Computed values

InAlAsSb (P3m1), neutral indium-on-arsenic antisite (InAs), 36-site supercell by HSE06 (remark: doubtful: the moment doesn't fit the electron count, so bands are partly filled on this k-mesh) → computed gap between filled and empty levels 0.000 eV, net spin moment of the cell 1.5 μB, largest spin moment on one atom 0.156 μB